Computed values

Crystal	Space group	Case	Functional	Density of electronic states g(E) within roughly 0.4 eV on either side of the Fermi level [states/eV per atom]
TaNb14Rh	P4/mmm	neutral Nb vacancy (site 2 of 5), 32-atom cell	r2SCAN meta-GGA	0.997